At the GW (G₀W₀@r2SCAN) level, Zn5Te2SSe2 (space group P1) (P1-type order, 50% pairs of dissimilar atoms) shows a theoretical band-gap energy of 2.50 eV. According to r2SCAN meta-GGA, Fr2AsOF5 (space group I4mm) (-1.6% uniaxial deformation along [110]) has a theoretical band-gap energy of 4.00 eV. At the r2SCAN meta-GGA level, Al4In2CdLa (space group P4/mmm) (+1.5% uniaxial deformation along [110]) shows a mean atomic volume of 23.3 A^3/atom. According to r2SCAN meta-GGA, PtZrHfSe6 (space group Cm) has a theoretical lowest direct bandgap of 0.953 eV. At the r2SCAN+D3(BJ) level, Nb2PdS6 (space group C2/m) (-2% uniaxial deformation along [010]) shows an a-axis length of 11.86 angstrom, a unit cell dimension b of 3.210 angstrom, a unit-cell edge length c of 9.976 angstrom, a D_calc of 4.697 g/cc, an average nearest-neighbor distance ⟨d_NN⟩ of 2.397 angstrom and a minimum distance from Pd to its nearest neighbors of 2.332 angstrom. According to DD-r2SCANH, C4H21NO6 (space group P21/m) (external pressure of 2 GPa) has a theoretical lowest direct bandgap of 9.011 eV. At the optB88-vdW level, FeAg2GeSe4 (space group Pmn21) (remark: not the ground state) shows a total magnetic moment per atom of 0.49 μB/atom. At the r2SCAN meta-GGA level, AlRuNbMg (space group F-43m) shows a mean atomic volume of 15.5 A^3/atom. At the OFR2 level, Ti2Nb2Si3 (space group R-3m) shows a N(E) within ~0.2 eV of E_F of 0.490 states/eV per atom. At the MACE-MPA-0 (machine-learned potential) level, Hf5Sb4 (space group P63/mcm) shows a shear modulus (VRH average) of 39.70 GPa, a VRH Young's modulus of 106.8 GPa, a C11 of 181.3 GPa, a C12 of 96.64 GPa, a C13 of 70.63 GPa and a C33 of 198.9 GPa. According to HSE06 hybrid DFT, LaMnSbO6 (space group P312) (+1% biaxial strain in the (0001) plane) has a theoretical band-gap energy of 4.02 eV. At the r2SCAN meta-GGA level, NaTaF6 (space group Fm-3m) (+2% biaxial strain in the (111) plane) shows a strain energy E_s of 0.645 meV atom⁻¹ and an avg. in-plane stress (+ = tension) of 0.445 GPa. According to PBEsol+D3(BJ), Ca2PN3 (space group Cmce) (remark: doubtful: it includes the strain energy of another functional's geometry) has a formation energy from the elements of -1.57 eV per atom. At the PET-OMat-S (machine-learned potential) level, TiNi7 (space group P-6m2) shows a formation energy from the elements of -0.19 eV per atom. According to optPBE-vdW, GaAgPdBa (space group R3m) has a mean atomic volume of 25.7 A^3/atom. According to TASK, PbSnS2 (space group Amm2) has a CBM effective mass of 0.23 mₑ.